At the PBE level, GeC7 in P-43m, no. 215 shows a ΔH_mix from the Fd-3m end members Ge and C of 718.6 meV atom⁻¹.